{"compound": "AlMe3 adsorbate on Si(100)-(2×1) with every dimer atom carrying one Br", "system": "coverage 0.85 per nm², reacted: split into AlC2H6Br (with Br from the surface, unbound) and CH3 (on Si), 1 Al-C bond opened", "method": "r²SCAN+rVV10", "remark": "not checked against measurements; counts from the monomer, though the vapour can be largely dimers; other products may be lower", "reactive adsorption energy from the gas (negative if exothermic) [eV]": -1.48}
{"compound": "clean molybdenum (110) surface", "system": "bis(ethylcyclopentadienyl)ruthenium adsorbed on a full inhibitor layer of butylphosphonic acid (bound by BuPO3H2 → PC4H10O3* + ½ H2; 5.9 per nm²), lateral cell area: 1.54 nm²", "method": "r²SCAN+rVV10", "remark": "not checked against measurements", "molecular adsorption energy (negative if bound) [eV]": -0.55}
{"compound": "gas-phase dissociative electron attachment e⁻ + TMDSO → (CH3)2SiHOSi(CH3)2 + H⁻", "system": "parent molecule: 1,1,3,3-tetramethyldisiloxane", "method": "ωB97M-V//ωB97X-D3(BJ)", "remark": "not checked against measurements", "thermochemical threshold energy at 0 K [eV]": 3.30}
{"compound": "Al3Ta", "space_group": "#139", "system": "tantalum-on-aluminum antisite, D0_22-ordered, aluminum site at Wyckoff 2b", "method": "r²SCAN + defect scattering theory", "remark": "not checked against measurements; only the initial slope, as a whole at.% may add far less; may not be converged with the cell's size; spin-orbit coupling would change it", "residual resistivity in the dilute limit (averaged over directions) [μΩ cm per at.%]": 80.4, "residual resistivity in the dilute limit (along a) [μΩ cm per at.%]": 93.3, "residual resistivity in the dilute limit (along c) [μΩ cm per at.%]": 54.5}
{"compound": "(2×2) reconstruction of clean GaAs(111)A", "system": "reaction SiH4(g) → SiH3* + H* (dissociative adsorption; SiH3 goes to the As atom and H to the Ga atom) at two bonded surface atoms (bare Ga and bare As), 1.66 nm² slab cell", "method": "transition-state theory on rev-vdW-DF2//r²SCAN+rVV10", "remark": "r2SCAN+rVV10 missed its lab check on barriers; a higher saddle may lie on the way", "log10 of the rate of crossing the barrier in s⁻¹ (from the gas at 1 Torr, per free site, 400 °C)": -5.1, "log10 of the rate of crossing the barrier in s⁻¹ (from the gas at 1 Torr, per free site, 550 °C)": -3.8, "log10 of the rate of crossing the barrier in s⁻¹ (from the gas at 1 Torr, per free site, 700 °C)": -2.8}
{"compound": "I substitutional at the Se site of freestanding single-layer 2H-WSe2", "method": "rev-vdW-DF2", "remark": "such values missed their lab check", "transition level above valence band (+1/0) [eV]": 0.99, "transition level below conduction band (+1/0) [eV]": 0.60, "transition level relative to the vacuum level (+1/0) [eV]": -4.32, "transition level above valence band (0/-1) [eV]": 1.76, "transition level below conduction band (0/-1) [eV]": -0.16, "transition level relative to the vacuum level (0/-1) [eV]": -3.56}
{"compound": "formation of the SH⁺ fragment ion via e⁻ + Ga(SH) → Ga + SH⁺ + 2e⁻ in the gas phase", "method": "PBE0-D3(BJ)//ωB97X-D3(BJ)", "remark": "not checked against measurements", "thermochemical threshold energy at 0 K [eV]": 13.90}
{"compound": "gas-phase reaction Fe(dmbd)(CO)3 → Fe(dmbd)(CO)2 + CO", "system": "dmbd: 2,3-dimethylbutadiene", "method": "r²SCAN-D4//PBE0-D3(BJ)", "remark": "this method missed its lab check; a ground state's spin is unsure", "bond dissociation enthalpy at 298 K [kJ/mol]": 224.2}
{"compound": "amorphous phase of In-Ga-Zn-O with 2:1:1 cation stoichiometry", "system": "O atom (bonded to 1 In and 2 Ga; 2.91 Å from the defect) at interstitial H (charge -1; as H on metal; nearest metals In at 1.9 Å, In at 2.0 Å, Ga at 3.2 Å, Ga at 3.3 Å and In at 3.3 Å)", "method": "LAK on r²SCAN geometries", "remark": "such values missed their lab check; a learned potential made the glass; usually not the lowest form at this charge", "quadrupole coupling C_Q of ¹⁷O [MHz]": 4.97}
{"compound": "amorphous phase of In-Ga-Zn-O with 1:2:1 cation stoichiometry", "system": "Ga atom (bonded to 4 O; 3.38 Å from the defect) at interstitial H (charge +1; as a hydroxyl; nearest metals Zn at 2.4 Å, Zn at 2.5 Å, Zn at 2.7 Å, Ga at 3.1 Å and Ga at 3.1 Å)", "method": "HSE06 on r²SCAN geometries", "remark": "such values missed their lab check; a learned potential made the glass", "quadrupole coupling C_Q of ⁷¹Ga [MHz]": 19.1}
{"compound": "gas-phase dissociative ionization e⁻ + WF6(NMe3) → WF5(NMe3) + F⁺ + 2 e⁻", "method": "ωB97M-V//ωB97X-D3(BJ)", "remark": "not checked against measurements", "thermochemical threshold energy at 0 K [eV]": 21.09}
{"compound": "cubic Dy2O3", "system": "arsenic substitutional on oxygen", "method": "HSE06", "remark": "an unsure finite-size correction; the host's gap may be too narrow; not checked against measurements; 4f levels left out", "transition level above valence band (+5/+3) [eV]": 1.87, "transition level below conduction band (+5/+3) [eV]": 3.61}
{"compound": "exchange reaction HF + [SbF(OH)3]⁻ ⇌ H2O + [SbF2(OH)2]⁻ in aq. solution", "method": "ωB97M-V/SMD//B3LYP-D4 with 12 explicit outer waters", "remark": "not checked against measurements, and ωB97M-V/SMD's mean absolute error on binding constants is 1.8 log units", "log10 of the equilibrium constant at 25 °C": 6.1, "standard Gibbs energy of reaction at 25 °C [kJ/mol]": -34.5}
{"compound": "amorphous SiO2 surface with an OH density of 4.1 nm⁻²", "system": "reaction O-H* + BCl3 → O-BCl2* + HCl, in-plane cell area 1.45 nm², pressure of the gas 10 Pa", "method": "transition-state theory on r²SCAN+rVV10", "remark": "this method missed its lab check on sticking probabilities; one patch of a glass that a learned potential made; the slab has a lower form", "Arrhenius activation energy of the reaction from the adsorbed state (250 °C) [eV]": 0.26, "log10 of the prefactor of the reaction from the adsorbed state in s⁻¹ (250 °C)": 13.0, "log10 of the rate constant of the reaction from the adsorbed state in s⁻¹ (250 °C)": 10.5, "log10 of the reverse rate constant in s⁻¹ (250 °C)": 8.6, "log10 of the reaction probability per collision (250 °C)": -0.1}
{"compound": "Ni2Al3", "space_group": "#164", "system": "nickel-on-aluminum antisite, 1-fold Wyckoff position with site symmetry -3m.", "method": "r²SCAN + dilute-defect thermodynamics with r²SCAN vibrations", "remark": "not checked against measurements", "log10 of the equilibrium concentration per lattice site at 400 °C (stoichiometric crystal)": -20.7, "log10 of the equilibrium concentration per lattice site at 400 °C (0.2 at.% excess Al)": -22.6, "log10 of the equilibrium concentration per lattice site at 400 °C (0.2 at.% excess Ni)": -17.8}
{"compound": "amorphous phase of In-Ga-Zn-O with 4:1:1 cation stoichiometry", "system": "O atom (bonded to 2 In, 1 Ga and 1 Zn; 2.61 Å from the defect) at an O vacancy holding two H (charge 0; as two H on metals; the missing O was bonded to 2 In, 1 Ga and 1 Zn; nearest metals Ga at 2.0 Å, In at 2.4 Å, Zn at 2.4 Å, In at 2.5 Å and In at 3.2 Å)", "method": "r2SCAN", "remark": "such values missed their lab check; a learned potential made the glass; the sign means little, as η is near 1", "quadrupole coupling C_Q of ¹⁷O [MHz]": -2.93, "field-gradient asymmetry η": 0.90}
{"compound": "Hf0.5Zr0.5O2 + 9.38 at.% Zn (cation basis), orthorhombic Pbca, antipolar, with 4.69% of O sites empty to balance the dopant charge", "system": "fully relaxed, single Zr15Hf14Zn3O61 SQS", "method": "r²SCAN+rVV10", "effective coordination number of Zn": 4.4, "mean bond length of Zn [Å]": 2.047, "effective coordination number of Hf": 6.6, "mean bond length of Hf [Å]": 2.121, "effective coordination number of Zr": 6.6, "mean bond length of Zr [Å]": 2.141}
{"compound": "TiI4 on clean Ge(100)-p(2×2) with buckled dimers", "system": "0.78 intact molecules per nm²", "method": "r²SCAN+rVV10", "remark": "the gap nearly closes, so it's sensitive to the cell and method", "shortest bond from adsorbate I to surface Ge [Å]": 2.79, "shortest bond from adsorbate Ti to surface Ge [Å]": 2.53, "largest change in I-Ti bond length on adsorption [Å]": 0.259}
{"compound": "gas-phase dissociation HfH(vinyl)3⁻ (rearranged) → Hf(vinyl)3⁻ + H", "method": "ωB97M-V//ωB97X-D3(BJ)", "remark": "not checked against measurements", "dissociation energy at 0 K [eV]": 3.35}
{"compound": "amorphous phase of In-Ga-Zn-O with 1:3:6 cation stoichiometry", "system": "O atom (bonded to 1 Ga and 3 Zn; 3.60 Å from the defect) at interstitial H (charge +1; as a hydroxyl; nearest metals Zn at 2.4 Å, Zn at 2.5 Å, Zn at 2.7 Å, Ga at 2.9 Å and In at 2.9 Å)", "method": "HSE06 on r²SCAN geometries", "remark": "such values missed their lab check; a learned potential made the glass", "quadrupole coupling C_Q of ¹⁷O [MHz]": 2.14}
{"compound": "O3 adsorbed on bare W(110)", "system": "coverage 0.88 per nm², reacted: split into 3 × O (on W), 2 O-O bonds opened", "method": "r²SCAN+rVV10", "net Bader charge on the adsorbate's original atoms [e]": -3.45, "work function change on adsorption [eV]": 0.04}
{"compound": "non-polar orthorhombic (Pbcn) HfO2 with Ce on 12.5% of the cation sites, with the dopants clustered on neighbouring sites", "system": "unstrained Hf28Ce4O64 supercell", "method": "HSE06 on r²SCAN+rVV10 geometries", "remark": "not checked against measurements", "theoretical band gap (counting any defect levels) [eV]": 4.03}
{"compound": "gas-phase dissociative ionization e⁻ + InMe(NMe2)2 → In(NMe2)2⁺ + CH3 + 2 e⁻", "method": "ωB97M-V//ωB97X-D3(BJ)", "remark": "not checked against measurements; a ground state's spin is unsure", "thermochemical threshold energy at 0 K [eV]": 9.10}
{"compound": "CH3C(CH2)O* → CH2C(CH2)O* + H* on Ru(10-15)", "method": "harmonic transition-state theory on optB88-vdW//rev-vdW-DF2", "remark": "the same calculation in rev-vdW-DF2 missed its lab check on barriers", "log10 of the forward rate constant in s⁻¹ (200 °C)": 7.7, "log10 of the forward rate constant in s⁻¹ (300 °C)": 8.5, "log10 of the forward rate constant in s⁻¹ (400 °C)": 9.0, "log10 of the backward rate constant in s⁻¹ (300 °C, per site at unit coverages)": 6.2}
{"compound": "SiGe (F-43m) with Pb on 3.12% of the Si sites (7.3×10²⁰ cm⁻³)", "system": "ordered alloy, periodic array of neutral dopants, at the undoped r2SCAN lattice, no spin-orbit coupling", "method": "LAK on r²SCAN geometries", "remark": "the same calculation in HSE06 missed its lab check", "theoretical change in the band gap on doping (between the host-like band edges) [eV]": -0.084}
{"compound": "gaseous Mo(CO)(N2)", "system": "name: carbonyl(dinitrogen)molybdenum", "method": "PBE0-D3(BJ)//ωB97X-D3(BJ)", "remark": "the singlet is spin-contaminated, so the true gap may differ much; a ground state's spin is unsure", "electronic energy of the singlet relative to the quintet [eV]": 0.44}
{"compound": "dissociative electron ionisation of an isolated CCl3Br molecule giving neutral CCl2Br, Cl⁺ and 2 outgoing electrons", "method": "ωB97M-V//ωB97X-D3(BJ)", "thermochemical threshold energy at 0 K [eV]": 15.92}
{"compound": "HfZrO4", "space_group": "#7", "system": "cobalt substitutional on hafnium, total spin moment of 3 μB in the -2 charge state and 2 μB in the -3 charge state", "method": "HISS", "remark": "a lower electronic state was found; the host also self-traps holes; such values missed their lab check", "emission width at 0 K (hole capture at charge -3) [eV]": 0.52}
{"compound": "the reaction O2* → 2 O* on Al/Ir-terminated IrAl(110)", "method": "harmonic transition-state theory on optB88-vdW//rev-vdW-DF2", "remark": "the same calculation in rev-vdW-DF2 missed its lab check on barriers; it probably has a faster way to split; the saddle is mainly another motion than the bond's breaking", "log10 of the forward rate constant in s⁻¹ (200 °C)": 12.0, "log10 of the forward rate constant in s⁻¹ (300 °C)": 12.1, "log10 of the forward rate constant in s⁻¹ (400 °C)": 12.2, "log10 of the backward rate constant in s⁻¹ (300 °C, per site at unit coverages)": -26.4, "log10 of the reaction probability per collision from the gas (300 °C)": 0.0}
{"compound": "an SnS-type monolayer of GeS", "system": "at +2% biaxial strain, in a form with no polar shift, on the polar form's lattice", "method": "r2SCAN", "remark": "not checked against measurements", "energy relative to the polar form [meV per 4-atom cell]": 1089.89}
{"compound": "bismuth- and tantalum-doped TiO2 anatase (1 Bi and 1 Ta in place of titanium in 8 formula units)", "system": "most stable of the configurations tested, unstressed, P1 space group", "method": "r²SCAN+rVV10", "remark": "not checked against measurements", "mean bond length of Ti [Å]": 1.937, "shortest bond of Ti [Å]": 1.765, "effective coordination number of Ti": 5.6, "largest displacement of Ti from its ideal site [Å]": 0.36, "mean bond length of Bi [Å]": 2.291, "shortest bond of Bi [Å]": 2.203}
{"compound": "aqueous conversion of [Zn(HS)(H2O)4]⁺ (distorted trigonal bipyramidal, singlet) to [Zn(HS)(H2O)3]⁺ (tetrahedral, singlet)", "system": "balanced by liquid water; ligand, in any protonation state: sulfide", "method": "PBE0-D3(BJ)/SMD//B3LYP-D4 with no outer waters", "remark": "not checked against measurements", "standard Gibbs energy change at 25 °C [kJ/mol]": -3.3}